Crystal; System; Functional; Remark; Stable charge with the Fermi level at the VBM of monoclinic HfO2 [e]; Stable charge with the Fermi level at the CBM of monoclinic HfO2 [e]
V_O with 2 added H near the m-HfO₂(001)/a-SiO₂ interface; 1.5 Å into the monoclinic HfO2 from interface 1; hybrid DFT (HSE06); "one site in one model; shallow levels aren't counted; the passivant doesn't stay bonded at the defect; includes a wider rearrangement of the stack; its depth differs with its charge"; 4; -2